* C (space group Fd-3m), B migration by the interstitial mechanism, diamond-cubic, charge -1, unpaired electrons: 2: DFT (r2SCAN) barrier to long-range migration in three dimensions 4.01 eV
* Y3Al5O12, Ni hopping between interstitial positions, garnet, q=0: CCSD(T) embedded in RPA+ (remark: this method missed its lab check) E_mig for diffusion in three dimensions 0.63 eV
* TiO2, Au hopping between interstitial positions, rutile, q=+1: DFT (r2SCAN) (remark: this method missed its lab check) energy barrier to migration along [0 0 1] 0.70 eV
* ZnS, Ru migration by the interstitial mechanism, zinc-blende, charge 0, unpaired electrons: 2: hybrid DFT (HSE06) (remark: this method missed its lab check) E_mig for diffusion in three dimensions 0.70 eV
* zinc-blende GaN (space group F-43m), N migration by the vacancy mechanism, charge: -3, path: the easiest: r²SCAN on a learned potential's paths migration barrier 2.80 eV
* GeO2, N hopping between interstitial positions, rutile, q=+1: hybrid DFT (HSE06) (remark: this method missed its lab check) E_mig for diffusion in three dimensions 0.95 eV
* ZrO2 (space group P2_1/c), In hopping between interstitial positions, monoclinic, q=+3: hybrid DFT (HSE06) migration energy in the (-1 0 2) plane 2.02 eV
* ZnO (space group P6_3mc), Zr hopping between interstitial positions, wurtzite, q=+4: DFT (r2SCAN) (remark: In r2SCAN another form that isn't compact lies up to 0.4 eV below the one that the barrier counts from) migration energy in the (0 0 1) plane 1.39 eV, E_m (3D, upper bound) 1.81 eV